crystal & case & functional & remark & mean H-Ge ICOHP (added H bonded to 1 Ge) [eV] & mean H-Ge bond order ICOBI (added H bonded to 1 Ge) \\
\hline
initially bare Si0.5Ge0.5(100), with buckled dimers (p(2×2)), after adsorbing 3.3 HF per nm² & A = 1.23 nm² per surface cell & r²SCAN+rVV10 & from a provisional projection; one random arrangement of the alloy & -6.11 & 0.94 \\
H/Ge(100), coverage 3.1 H nm⁻², adsorbed on the clean p(2×2) buckled-dimer reconstruction & A = 1.28 nm² per surface cell & r²SCAN+rVV10 & from a provisional projection & -6.03 & 0.93 \\